formula, space group, case, theory, remark, result
C4H5AsO4S, No. 2, -, r2SCAN+rVV10, -, isotropic shear modulus μ (Hill approximation) 4.28 GPa; polycrystalline Young's modulus (Hill) 11.36 GPa; VRH Poisson's ratio 0.328
Ba6CaAu, No. 139, -, PET-MAD-S 1.6 (machine-learned potential), -, isotropic shear modulus μ (Hill approximation) 3.58 GPa; polycrystalline Young's modulus (Hill) 9.61 GPa; elastic stiffness constant C11 12.43 GPa; elastic stiffness constant C12 10.10 GPa; elastic stiffness constant C13 7.53 GPa; elastic stiffness constant C33 16.37 GPa
Hf5Mo4, No. 164, -, PET-OMat-S (machine-learned potential), -, isotropic shear modulus μ (Hill approximation) 35.80 GPa; polycrystalline Young's modulus (Hill) 98.79 GPa; elastic stiffness constant C11 182.5 GPa; elastic stiffness constant C12 116.8 GPa; elastic stiffness constant C13 109.1 GPa; elastic stiffness constant C33 196.3 GPa
AuAg, No. 11, -, MACE-MPA-0 (machine-learned potential), -, isotropic shear modulus μ (Hill approximation) 27.59 GPa; polycrystalline Young's modulus (Hill) 75.81 GPa; VRH Poisson's ratio 0.374; polycrystalline longitudinal sound velocity 3.123 km/s; S-wave velocity of the polycrystalline material 1.401 km/s; θD from the mean sound velocity 179.5 K
hexagonal InGaO3, P63/mmc, on the lattice of InAlO3, DFT (PBEsol), -, isotropic shear modulus μ (Hill approximation) 79.55 GPa; polycrystalline Young's modulus (Hill) 214.8 GPa; elastic stiffness constant C11 336.3 GPa; elastic stiffness constant C12 214.5 GPa; elastic stiffness constant C13 176.4 GPa
LiVPtCd, No. 216, -, PET-OMat-S+D3(BJ) (machine-learned potential), -, isotropic shear modulus μ (Hill approximation) 40.05 GPa; polycrystalline Young's modulus (Hill) 110.8 GPa; elastic stiffness constant C11 188.9 GPa; elastic stiffness constant C12 143.4 GPa; elastic stiffness constant C44 58.52 GPa; VRH Poisson's ratio 0.384
LuAgO2, No. 194, -, r2SCAN meta-GGA, -, isotropic shear modulus μ (Hill approximation) 30.38 GPa; polycrystalline Young's modulus (Hill) 84.20 GPa; elastic stiffness constant C11 190.5 GPa; elastic stiffness constant C12 63.05 GPa; elastic stiffness constant C13 82.85 GPa
Ti8MoWCo6, I4/mmm, -, MACE-MPA-0 (machine-learned potential), -, isotropic shear modulus μ (Hill approximation) 49.54 GPa; polycrystalline Young's modulus (Hill) 135.3 GPa; elastic stiffness constant C11 241.1 GPa; elastic stiffness constant C12 150.4 GPa; elastic stiffness constant C13 123.2 GPa; elastic stiffness constant C33 239.7 GPa
half-Heusler ZrPtPb, -, -, HSE06 hybrid DFT, -, isotropic shear modulus μ (Hill approximation) 63.71 GPa; polycrystalline Young's modulus (Hill) 165.3 GPa; elastic stiffness constant C11 210.0 GPa; elastic stiffness constant C12 99.07 GPa; elastic stiffness constant C44 69.89 GPa; VRH Poisson's ratio 0.297
Ag3Cu3Ga2, Pmmm, -, PET-OMat-S (machine-learned potential), -, isotropic shear modulus μ (Hill approximation) 22.50 GPa; polycrystalline Young's modulus (Hill) 62.75 GPa; VRH Poisson's ratio 0.395; polycrystalline longitudinal sound velocity 3.791 km/s; S-wave velocity of the polycrystalline material 1.582 km/s; θD from the mean sound velocity 215.6 K
CoNi2Cu2, No. 164, -, EAM (force field), -, isotropic shear modulus μ (Hill approximation) 65.01 GPa; polycrystalline Young's modulus (Hill) 170.1 GPa; elastic stiffness constant C11 258.2 GPa; elastic stiffness constant C12 116.7 GPa; elastic stiffness constant C13 75.49 GPa; elastic stiffness constant C33 276.7 GPa
ZrFeS2, No. 51, -, SevenNet-l3i5 (machine-learned potential), not the ground state, isotropic shear modulus μ (Hill approximation) 39.89 GPa; polycrystalline Young's modulus (Hill) 105.2 GPa; VRH Poisson's ratio 0.319; polycrystalline longitudinal sound velocity 5.393 km/s; S-wave velocity of the polycrystalline material 2.781 km/s; θD from the mean sound velocity 360.6 K
Sc2In2P3F3, No. 5, -, PET-MAD-S 1.6 (machine-learned potential), -, isotropic shear modulus μ (Hill approximation) 19.27 GPa; polycrystalline Young's modulus (Hill) 51.45 GPa; VRH Poisson's ratio 0.335; polycrystalline longitudinal sound velocity 4.511 km/s; S-wave velocity of the polycrystalline material 2.247 km/s; θD from the mean sound velocity 274.6 K
ordered Cd0.75Zn0.25Te0.5Se0.5, No. 8, P1 order with 50% unlike pairs, PET-OMAD-S (machine-learned potential), -, isotropic shear modulus μ (Hill approximation) 16.24 GPa; polycrystalline Young's modulus (Hill) 43.68 GPa; frequency of the highest optical mode at Γ in the computed cell 203.0 cm^-1; energy difference ΔE with respect to the C2 ordered configuration 1.634 meV/atom; VRH Poisson's ratio 0.345; polycrystalline longitudinal sound velocity 3.454 km/s
AgCdPS4, No. 82, -, SevenNet-0 (machine-learned potential), -, isotropic shear modulus μ (Hill approximation) 7.46 GPa; polycrystalline Young's modulus (Hill) 20.23 GPa; elastic stiffness constant C11 28.27 GPa; elastic stiffness constant C12 16.05 GPa; elastic stiffness constant C13 24.65 GPa; elastic stiffness constant C33 40.11 GPa
Li2HfBr6, No. 162, -, MACE-MPA-0+D3(BJ) (machine-learned potential), -, isotropic shear modulus μ (Hill approximation) 10.61 GPa; polycrystalline Young's modulus (Hill) 26.49 GPa; elastic stiffness constant C11 48.59 GPa; elastic stiffness constant C12 11.78 GPa; elastic stiffness constant C13 4.35 GPa; elastic stiffness constant C33 28.04 GPa
ZnAlSbSe, R3m, -, PET-OMat-S (machine-learned potential), -, isotropic shear modulus μ (Hill approximation) 26.09 GPa; polycrystalline Young's modulus (Hill) 66.37 GPa; elastic stiffness constant C11 84.16 GPa; elastic stiffness constant C12 30.45 GPa; elastic stiffness constant C13 26.72 GPa; elastic stiffness constant C33 101.3 GPa
ordered Ba0.25Sr0.25Ca0.5Se2, No. 89, -, SevenNet-l3i5 (machine-learned potential), -, isotropic shear modulus μ (Hill approximation) 18.24 GPa; polycrystalline Young's modulus (Hill) 47.13 GPa; elastic stiffness constant C11 58.98 GPa; elastic stiffness constant C12 38.04 GPa; elastic stiffness constant C13 21.97 GPa; elastic stiffness constant C33 59.63 GPa
MgZrPdAg, No. 216, -, PET-OMat-S (machine-learned potential), -, isotropic shear modulus μ (Hill approximation) 25.19 GPa; polycrystalline Young's modulus (Hill) 69.77 GPa; elastic stiffness constant C11 122.4 GPa; elastic stiffness constant C12 90.44 GPa; elastic stiffness constant C44 34.16 GPa; VRH Poisson's ratio 0.385
OsNi12Ga3, No. 123, -, MACE-MPA-0 (machine-learned potential), -, isotropic shear modulus μ (Hill approximation) 84.45 GPa; polycrystalline Young's modulus (Hill) 220.4 GPa; elastic stiffness constant C11 258.0 GPa; elastic stiffness constant C12 156.2 GPa; elastic stiffness constant C13 153.2 GPa; elastic stiffness constant C33 255.0 GPa
Ni5Al7, No. 38, -, MACE-MPA-0 (machine-learned potential), -, isotropic shear modulus μ (Hill approximation) 48.42 GPa; polycrystalline Young's modulus (Hill) 128.2 GPa; VRH Poisson's ratio 0.324; polycrystalline longitudinal sound velocity 6.033 km/s; S-wave velocity of the polycrystalline material 3.078 km/s; θD from the mean sound velocity 436.0 K
joséite-B (Bi4Te2S), -, on the lattice of Sb4Te2S, PET-OMat-S+D3(BJ) (machine-learned potential), doubtful: it relaxed to a cell whose proportions differ from the given one's by over 8%, isotropic shear modulus μ (Hill approximation) 17.61 GPa; polycrystalline Young's modulus (Hill) 48.87 GPa; elastic stiffness constant C11 95.87 GPa; elastic stiffness constant C12 52.10 GPa; elastic stiffness constant C13 68.72 GPa; elastic stiffness constant C33 84.06 GPa
CoLi7, No. 225, -, HSE12, not the ground state; doubtful, isotropic shear modulus μ (Hill approximation) 9.64 GPa; polycrystalline Young's modulus (Hill) 24.51 GPa; elastic stiffness constant C11 24.34 GPa; elastic stiffness constant C12 14.60 GPa; elastic stiffness constant C44 15.19 GPa; VRH Poisson's ratio 0.271
TlHBr2, I4/mcm, -, SG4, -, isotropic shear modulus μ (Hill approximation) 6.77 GPa; polycrystalline Young's modulus (Hill) 17.77 GPa; elastic stiffness constant C11 28.11 GPa; elastic stiffness constant C12 16.59 GPa; elastic stiffness constant C13 11.52 GPa
1T-ZrS2, -, -, rev-vdW-DF2, -, isotropic shear modulus μ (Hill approximation) 26.07 GPa; polycrystalline Young's modulus (Hill) 63.41 GPa; elastic stiffness constant C11 135.0 GPa; elastic stiffness constant C12 26.38 GPa; elastic stiffness constant C13 8.47 GPa
Ga5Al3Se5S3, P3m1, -, SevenNet-l3i5+D3(BJ) (machine-learned potential), -, isotropic shear modulus μ (Hill approximation) 13.56 GPa; polycrystalline Young's modulus (Hill) 35.50 GPa; elastic stiffness constant C11 89.07 GPa; elastic stiffness constant C12 35.99 GPa; elastic stiffness constant C13 8.82 GPa; elastic stiffness constant C33 35.17 GPa
Ca2In, P-62m, on the lattice of Sr2In, PET-OMAD-S (machine-learned potential), -, isotropic shear modulus μ (Hill approximation) 9.10 GPa; polycrystalline Young's modulus (Hill) 22.14 GPa; elastic stiffness constant C11 23.54 GPa; elastic stiffness constant C12 7.62 GPa; elastic stiffness constant C13 9.49 GPa; elastic stiffness constant C33 17.58 GPa
ZnSiSbP, I212121, on the lattice of ZnSiSbAs, MACE-MPA-0 (machine-learned potential), -, isotropic shear modulus μ (Hill approximation) 24.59 GPa; polycrystalline Young's modulus (Hill) 62.54 GPa; VRH Poisson's ratio 0.272; polycrystalline longitudinal sound velocity 4.397 km/s; S-wave velocity of the polycrystalline material 2.462 km/s; θD from the mean sound velocity 278.3 K
CaFeNiSi2, I-4m2, -, HSE06 hybrid DFT, -, isotropic shear modulus μ (Hill approximation) 91.35 GPa; polycrystalline Young's modulus (Hill) 217.5 GPa; elastic stiffness constant C11 260.3 GPa; elastic stiffness constant C12 60.40 GPa; elastic stiffness constant C13 63.41 GPa; elastic stiffness constant C33 175.3 GPa
Hf4Ni3, No. 191, -, MACE-MPA-0 (machine-learned potential), -, isotropic shear modulus μ (Hill approximation) 58.86 GPa; polycrystalline Young's modulus (Hill) 154.3 GPa; elastic stiffness constant C11 248.0 GPa; elastic stiffness constant C12 96.34 GPa; elastic stiffness constant C13 84.91 GPa; elastic stiffness constant C33 201.7 GPa
Co4Al3Ni3, No. 156, -, PET-OMat-S (machine-learned potential), -, isotropic shear modulus μ (Hill approximation) 64.04 GPa; polycrystalline Young's modulus (Hill) 168.5 GPa; elastic stiffness constant C11 231.3 GPa; elastic stiffness constant C12 118.0 GPa; elastic stiffness constant C13 95.89 GPa; elastic stiffness constant C33 291.1 GPa
Fe3In2, No. 166, -, MACE-MPA-0 (machine-learned potential), -, isotropic shear modulus μ (Hill approximation) 28.53 GPa; polycrystalline Young's modulus (Hill) 76.88 GPa; elastic stiffness constant C11 131.7 GPa; elastic stiffness constant C12 74.31 GPa; elastic stiffness constant C13 44.48 GPa; elastic stiffness constant C33 166.8 GPa